{"formula": "C16H16I2O14Zn2", "sg": "C2", "case": "electrons", "xc": "r2SCAN + SOC", "remark": "The electrons are so heavy that they may hop rather than move in bands, which the calculation assumes", "Seebeck coefficient at 600 K (doping 1e+18 per cm³) [μV/K]": -723, "Seebeck coefficient at 600 K (doping 1e+19 per cm³) [μV/K]": -525, "Seebeck coefficient at 600 K (doping 1e+20 per cm³) [μV/K]": -325, "Seebeck coefficient at 600 K (doping 1e+21 per cm³) [μV/K]": -109}